Li3Cl2Br [P3m1], point defect Se_Br (site 2 of 2), 1-in-8 replacement / HSE06 / theoretical maximum gap around the Fermi energy: 4.133 eV / theoretical highest occupied to lowest unoccupied eigenvalue gap: 0.000 eV / cell spin magnetic moment: 1 Bohr magnetons / maximum spin magnetic moment on a single atom: 0.519 Bohr magnetons